According to r2SCAN, SrSiN2 (010) in Cmce has a surface energy of 0.7 J m⁻².

According to r²SCAN+rVV10, the (011) surface of VCr2C2 in Cmcm has a surface energy of 2.6 J m⁻².

At the PBEsol level, C15 YIr2 (311) in Fd-3m shows a surface energy of 2.2 J m⁻².

According to LDA, ordered Hf2Ga0.5Al0.5C (10-11) in P-6m2 has a surface energy of 2.4 J m⁻².

According to PBEsol, La3Ni4Si4 (114) in Immm (spin-unpolarized) has a surface energy of 1.2 J m⁻².

At the r2SCAN level, Ag2MgSiSe4 (001) in I-42m (remark: may be polar) shows a surface energy of 1.0 J m⁻².

At the r2SCAN level, Ge2BSb (103) in I-42d shows a surface energy of 1.0 J m⁻².

At the r2SCAN level, the (130) surface of CsBiO2 in C2/c shows a surface energy of 0.2 J m⁻².